{"compound": "CdHgS2", "space_group": "I-42d, no. 122", "method": "PBEsol", "single-crystal elastic constant C33 [GPa]": 73.34, "single-crystal elastic constant C44 [GPa]": 25.24, "Poisson's ratio (Hill)": 0.374, "polycrystalline longitudinal elastic wave velocity v_l [km/s]": 3.657, "polycrystalline shear wave velocity [km/s]": 1.638, "Debye temperature from elastic wave velocities [K]": 187.8}